Calculated properties

Q: What does transition-state theory on r2SCAN+rVV10 give for H2 adsorbed on non-crystalline Al<sub>2</sub>O<sub>3</sub> with 7.2 OH groups per square nanometre and Mo(=NtBu)2(NMe2) grafted onto O by dimethylamine elimination between Mo(=NtBu)2(NMe2)2 and a surface O-H group (2.22 nm² cell) (remark: not checked against measurements; one patch of a glass that a learned potential made; the precursor's own reaction is doubtful; the slab has a lower form)?
A: The log10 of the molecular desorption rate constant in s⁻¹ at 350 °C is 13.0 and the log10 of the molecular desorption rate constant in s⁻¹ at 450 °C is 13.0.

Q: What does harmonic transition-state theory on r2SCAN+rVV10//rev-vdW-DF2 give for the reaction Mo(NH2)Cl5* → Mo(NH2)Cl4* + Cl* on Mo/N-terminated β-Mo2N(001) (remark: the same calculation in rev-vdW-DF2 missed its lab check on barriers; may include the slab's own magnetism)?
A: The log10 of the forward rate coefficient in s⁻¹ at 200 °C is 10.7, the log10 of the forward rate coefficient in s⁻¹ at 300 °C is 11.2, the log10 of the forward rate coefficient in s⁻¹ at 400 °C is 11.5 and the log10 k<sub>b</sub> (s⁻¹ per site, unit coverages) at 300 °C is -15.5.

Q: What does transition-state theory on HSE06-D3(BJ)//r2SCAN+rVV10 give for the reaction C5H9O2* + H* → tBuCOOH at a full inhibitor layer of pivalic acid (bound by tBuCOOH + OH* → C5H9O2* + H2O; 3.3 per nm²) on amorphous HfO<sub>2</sub> film surface with an areal OH density of 6.7/nm² (1.19 nm² cell) (remark: r2SCAN+rVV10 missed its lab check on layers' densities and losses; from a constrained structure, not a true saddle; one patch of a glass that a learned potential made; with estimated vibrations)?
A: The log10(net TOF / s⁻¹) at 150 °C, without competing reactions is -9.2, the log10(net TOF / s⁻¹) at 250 °C, without competing reactions is -3.8, the log10(net TOF / s⁻¹) at 350 °C, without competing reactions is -0.2 and the log10(net TOF / s⁻¹) at 450 °C, without competing reactions is 2.3.

Task: estimate the r2SCAN-D4//ωB97X-D3(BJ) result for the gas-phase ion-pair formation e⁻ + ZnEt(CF3) → ZnEt⁺ + CF3⁻ + e⁻ (remark: not checked against measurements).
Answer: E<sub>th</sub> (thermochemical, 0 K) 8.51 eV

Task: estimate the HISS result for an O substitutional on N in beta-Si<sub>3</sub>N<sub>4</sub> (P6<sub>3</sub>/m, hexagonal) (on the N site with 3 Si neighbours at a mean 1.74 Å, net spin 1 μB at charge -2 and 0 μB at charge -3, in a metastable form at charge -2) (remark: it has rearranged away from the named sites; one charge is never the lowest (negative U); this method missed its lab check).
Answer: (2-/3-) thermodynamic transition level above the valence band edge 4.17 eV and (2-/3-) thermodynamic transition level below the conduction band edge 2.45 eV

Task: estimate the r2SCAN on r2SCAN+rVV10 geometries result for a Mo atom (bonded to 6 C) of intact adsorbed Mo(CO)6 on NiAl(110) (clean surface) (coverage 1.08 per nm²) (remark: at best metastable, as a reacted form is lower).
Answer: initial-state Bader charge of Mo (no core hole) 1.33 e, q<sub>Bader</sub>(Mo) with the core hole (hole charge included) 1.01 e and ΔN<sub>Bader</sub> of the adsorbate (core-hole state minus ground state, overestimates charge transfer) 0.92

Q: What does ωB97X-D3(BJ) give for gaseous PO(OH)2⁺ (singlet, cation of: dihydroxooxophosphorus)?
A: The P partial atomic charge (Hirshfeld) is 0.84 e, the Hirshfeld net atomic charge of the lone O substituent at the central P is -0.21 e and the Hirshfeld (stockholder) charge on each hydroxo group is 0.18 e.

Q: What does r2SCAN-D4//ωB97X-D3(BJ) give for the gas-phase dissociative electron attachment e⁻ + InMe(dmae) → InMe + dmae⁻ (dmae: 2-dimethylaminoethoxo) (remark: not checked against measurements)?
A: The E<sub>th</sub> (thermochemical, 0 K) is 0.75 eV.